First-principles data

Si in place of Ni at the Σ = 5 (310) symmetric tilt grain boundary (tilt axis [001]) in fluorite NiSi₂, 0.92 nm² per antisite atom by RPBE (remark: not checked against measurements; the fracture surfaces are metastable; the cut leaves faces that lie above the crystal's plain ones) => Rice-Wang change in cleavage energy per antisite atom, negative when the antisite atom embrittles, with the atom kept in the surface site it has on cleavage -0.57 eV